Q: What does DFT-r2SCAN give for monoclinic Ba₂Ni₅Si₄ (C2/m)?
A: The average atomic basin volume of barium from Bader analysis is 27.2 Å³, the average atomic basin volume of nickel from Bader analysis is 14.8 Å³ and the average atomic basin volume of silicon from Bader analysis is 18.1 Å³.

Task: estimate the r2SCAN+U result for La2FePtO6 (P-1).
Answer: average atomic basin volume of lanthanum from Bader analysis 17.9 Å³, average atomic basin volume of iron from Bader analysis 8.6 Å³, average atomic basin volume of platinum from Bader analysis 12.2 Å³ and average atomic basin volume of oxygen from Bader analysis 11.8 Å³

Q: What does DFT-r2SCAN give for monoclinic C₄Na₂O₈Sn (C2/c)?
A: The average atomic basin volume of sodium from Bader analysis is 8.8 Å³, the average atomic basin volume of tin from Bader analysis is 23.8 Å³, the average atomic basin volume of carbon from Bader analysis is 4.7 Å³ and the average atomic basin volume of oxygen from Bader analysis is 16.0 Å³.

Task: estimate the r2SCAN+rVV10 result for Ti2PS2 (R-3m).
Answer: average atomic basin volume of titanium from Bader analysis 9.1 Å³, average atomic basin volume of phosphorus from Bader analysis 20.9 Å³ and average atomic basin volume of sulfur from Bader analysis 24.8 Å³

Task: estimate the DFT-r2SCAN result for Pd4Te (Fdd2).
Answer: average atomic basin volume of palladium from Bader analysis 16.1 Å³ and average atomic basin volume of tellurium from Bader analysis 18.6 Å³

Q: What does r2SCAN+rVV10 give for Sc2HI3 (C2/m)?
A: The average atomic basin volume of scandium from Bader analysis is 13.1 Å³, the average atomic basin volume of hydrogen from Bader analysis is 9.8 Å³ and the average atomic basin volume of iodine from Bader analysis is 45.2 Å³.

Q: What does DFT-r2SCAN give for DyBi2O4Br (P4/mmm)?
A: The average atomic basin volume of dysprosium from Bader analysis is 13.0 Å³, the average atomic basin volume of bismuth from Bader analysis is 20.2 Å³, the average atomic basin volume of oxygen from Bader analysis is 13.2 Å³ and the average atomic basin volume of bromine from Bader analysis is 32.8 Å³.

Q: What does r2SCAN+rVV10 give for rhombohedral GaS (R3̄m)?
A: The average atomic basin volume of gallium from Bader analysis is 15.5 Å³ and the average atomic basin volume of sulfur from Bader analysis is 27.7 Å³.

Task: estimate the r2SCAN+rVV10 result for triclinic Cl₈Ge₂InNa (P1̄).
Answer: average atomic basin volume of sodium from Bader analysis 9.5 Å³, average atomic basin volume of indium from Bader analysis 13.8 Å³, average atomic basin volume of germanium from Bader analysis 19.4 Å³ and average atomic basin volume of chlorine from Bader analysis 31.5 Å³

Task: estimate the r2SCAN+rVV10 result for tetragonal BrCd₂Sb (I4̄2d).
Answer: average atomic basin volume of cadmium from Bader analysis 27.1 Å³, average atomic basin volume of antimony from Bader analysis 43.0 Å³ and average atomic basin volume of bromine from Bader analysis 39.2 Å³

Q: What does DFT-r2SCAN give for hexagonal CaPbZn (P6₃/mmc)?
A: The average atomic basin volume of calcium from Bader analysis is 15.7 Å³, the average atomic basin volume of zinc from Bader analysis is 22.2 Å³ and the average atomic basin volume of lead from Bader analysis is 40.5 Å³.

Q: What does r2SCAN+U give for orthorhombic perovskite NdO₃Ti?
A: The average atomic basin volume of neodymium from Bader analysis is 15.9 Å³, the average atomic basin volume of titanium from Bader analysis is 7.8 Å³ and the average atomic basin volume of oxygen from Bader analysis is 12.7 Å³.